formula	symmetry	case	theory	result
Cu2MgSiSe2S2	C2	-	r²SCAN+rVV10	volume 19.9 Å3/atom
Hf5ZrN5	C2/m	B in an interstitial position	r²SCAN	E_bind (single B interstitial) 1.82 eV; volume change on inserting one B atom 4.8 Å³; ΔM_tot of the cell on adding one B atom 0.00 μ_B
Li4ZrTiN4	P-3m1	-	r²SCAN	magnetic moment 0.00 Bohr magnetons per atom
FeSb3O7	C2221	-	r²SCAN+rVV10	magnetic moment 0.00 Bohr magnetons per atom